First-principles data

At the LAK level, zincblende SiSn (remark: doubtful: it includes the strain energy of another functional's geometry) shows a ΔEf of 0.20 eV/atom.